LDA run on sodium monosulfide (P6₃/mmc, no. 194) finished: average electron effective mass = 0.22 mₑ